First-principles data

When aluminum on the gallium site with added fluorine near the interface of a-HfO2 on a-InGaZnO4 (1.0 Å from interface 1 on the amorphous InGaZnO4 side) is calculated with HSE06 hybrid DFT (remark: one site in one model; a metastable level; the glass itself may hold the carrier; the passivant doesn't stay bonded at the defect; includes a wider rearrangement of the stack; this method missed its lab check), the 0/-1 CTL referenced to the VBM of amorphous InGaZnO4 is 1.71 eV. When V_O + 2 N (replacing 2 O beside the vacancy) near the a-InGaZnO4/a-SiO2 interface (model no. 2) (0.4 Å from interface 1 on the amorphous SiO2 side) is calculated with HSE06 hybrid DFT (remark: one site in one model; one charge is only metastable; includes a wider rearrangement of the stack; its depth differs with its charge; this method missed its lab check), the 0/-2 CTL referenced to the VBM of amorphous InGaZnO4 is 3.74 eV. When a V_O + NH complex near the a-Al2O3/a-InGaZnO4 interface (0.4 Å from interface 2 on the amorphous Al2O3 side) is calculated with TASK (remark: one site in one model; the glass itself may hold the carrier; the passivant doesn't stay bonded at the defect; includes a wider rearrangement of the stack; an unsure charge correction; the same calculation in HSE06 missed its lab check), the +6/+5 CTL referenced to the VBM of amorphous InGaZnO4 is 0.31 eV and the +5/0 CTL referenced to the VBM of amorphous InGaZnO4 is 0.87 eV.